First-principles data

Formula & Symmetry & Case & experimental value & Functional & Remark & Result \\
\hline
Na2TiP2 & Ibam & - & - & HSE06 & - & theoretical direct band gap 1.02 eV \\
Ta4NbW4 & I4/mmm & (110) surface & - & r2SCAN & - & surface formation energy 2.86 J/m^2 \\
rhombohedral Li4O5Sc2 & R3m & - & - & HSE06 & - & theoretical VBM–CBM gap 4.54 eV \\
tetragonal MgP2Sn & I-42d & - & - & HSE06's gap, shifted by Allen-Heine-Cardona theory (r²SCAN) and a learned potential's expansion (of a structure that only it relaxed) & - & 300 K electronic band gap with lattice vibrations treated in r²SCAN 1.89 eV \\
orthorhombic S3TeW2 & Imm2 & - & - & r²SCAN+rVV10 & - & ΔE_f -0.67 eV/atom \\
tetragonal Cu2Ni5Ta & I4/mmm & - & - & r²SCAN, harmonic & - & r2SCAN wavenumber of the lowest Γ-point optical phonon (negative when imaginary) 131 1/cm; largest vibrational wavenumber at the Brillouin-zone centre (r2SCAN, LO shift omitted) 271 1/cm; min. cell-doubling phonon freq. (r2SCAN, imaginary as negative) 69 1/cm; wavenumber of the largest imaginary mode at the r²SCAN level (written as negative, 0 if absent) 0 1/cm; highest phonon frequency calculated with r2SCAN 276 1/cm; r²SCAN mean phonon frequency 188 1/cm \\
monoclinic Pb5Te7 & C2/m & - & - & r²SCAN+rVV10 & - & theoretical VBM–CBM gap 0.00 eV \\
tetragonal Li2N2Sn & I-42d & V_N^0, N-rich growth conditions & - & r2SCAN & - & formation energy E_f 2.00 eV \\
hexagonal Hf2N3Sc & P63mc & V_N^0 & - & r2SCAN & - & total magnetic moment change ΔM upon vacancy formation 0.00 μ_B \\
trigonal AlHfMn8Zr2(0001) & P3m1 & - & - & r2SCAN & - & surface formation energy 1.81 J/m^2 \\
cubic O6Sc3V & Ia-3 & - & - & r²SCAN+rVV10 & - & ΔE_f -3.59 eV/atom \\
orthorhombic O12W3Y2 & Pbcn & - & density = 4.4 g/cm³ & HSE06 & - & theoretical direct band gap 6.27 eV; ρ_calc 4.24 g cm⁻³; ΔE vs. competing phases -62 meV/atom \\
orthorhombic AlNO2Zn2 & Pca21 & - & - & r2SCAN & - & ΔE_f -1.67 eV/atom \\
tetragonal MgPt(101) & P4/mmm & - & - & RPBE & on (101), nearest to Pt & activation barrier E_a for dissociating gaseous H2 on the surface, calculated with the RPBE functional 0.37 eV; E_TS for H2 dissociation in RPBE 0.37 eV \\
monoclinic AuGe2O48Si21(100) & C2 & - & - & r2SCAN & may be polar & surface formation energy 1.64 J/m^2 \\
Ag3Sn3Se8 & R-3m & (01-12) surface & - & r²SCAN+rVV10 & - & surface formation energy 0.40 J/m^2 \\
trigonal GaGe2Rh2(0001) & P-3m1 & - & - & r2SCAN & - & workfunction 4.74 eV \\
tetragonal AuCu2Th2(201) & P4/mbm & - & - & BEEF-vdW, on RPBE's structures & - & energy of adsorption E_ad of hydrogen at the BEEF-vdW level -0.64 eV; CO adsorption energy (BEEF-vdW) -1.81 eV; ΔE_H* − ΔE_CO* (BEEF-vdW) 1.18 eV \\
rhombohedral Mo6Ni7(0001) & R-3m & - & - & the study of adsorption in BEEF-vdW (on RPBE's structures) & - & BEEF-vdW ensemble uncertainty in the H adsorption energy 0.07 eV; BEEF-vdW ensemble uncertainty in the Cl adsorption energy 0.29 eV; BEEF-vdW ensemble uncertainty in the adsorption energy difference between H and Cl 0.24 eV \\
K7Ca8Bi8CrCl48 & P1 & - & - & HSEsol & - & volume per atom 31.3 A^3/atom \\
MgO2 & Pa-3 & N on O's site & - & the study of a defect (r²SCAN, against HSE06's band edges) & - & formation energy of the defect with the Fermi level at mid-gap, under growth conditions that favour it 4.05 eV \\
monoclinic Bi11O38Sr8Ta & P2 & - & - & r2SCAN & - & volume per atom 15.8 A^3/atom \\
orthorhombic ClGaTe & Pnnm & - & - & HSE06 & - & theoretical direct band gap 3.16 eV \\
orthorhombic Co2Si7Y3 & Cmmm & - & - & r2SCAN & - & volume per atom 16.5 A^3/atom \\
tetragonal Cu3GaSe4(102) & I-42m & - & - & r2SCAN & - & surface formation energy 0.47 J/m^2 \\
monoclinic Ge2Pd5 & C2/c & - & - & r2SCAN & - & ΔE_f -0.43 eV/atom \\
Li2IrSi3 & P63/mmc & - & - & r2SCAN & - & volume per atom 14.1 A^3/atom \\
tetragonal Cd9Mg2Sr & I41/amd & - & - & r2SCAN & - & formation energy E_f of the most favorable swap defect between two different elements -0.08 eV \\
tetragonal LaRbSe4(110) & P4/nbm & - & - & r²SCAN+rVV10 & - & surface formation energy 0.43 J/m^2 \\
tetragonal IrSi3Th & I4mm & - & - & r2SCAN & - & ρ_calc 9.54 g cm⁻³; ΔE vs. competing phases -14 meV/atom; cohesive energy (E_coh) 6.26 eV/atom; D(E_F) 0.35 per eV per atom \\
8-MnP4 & - & - & - & r2SCAN & - & shear modulus 126 GPa; tensile modulus 293 GPa \\
Cs2O2 & Immm & - & - & HSE06 & - & theoretical direct band gap 3.20 eV \\